Compound & System & Theory & Remark & Stable defect charge at E$_{F}$ − E$_{V}$ = 0, with E$_{V}$ that of Si$_{0.75}$Ge$_{0.25}$ [e] & q(E$_{F}$ = E$_{CBM}$), Si$_{0.75}$Ge$_{0.25}$ [e] \\
\hline
Si vacancy with added H near the interface of pseudomorphic Si0.75Ge0.25 on Si(001) & 3.4 Å from interface 1 on the Si$_{0.75}$Ge$_{0.25}$ side & r2SCAN meta-GGA & one site in one model; shallow levels aren't counted & 0.00 & -1 \\
Au on Si's site with added H near the interface of SiO2 on Si0.75Ge0.25(001) strained to Si & 3.6 Å from interface 1 on the Si$_{0.75}$Ge$_{0.25}$ side & TASK & one site in one model; shallow levels aren't counted & 0.00 & -2 \\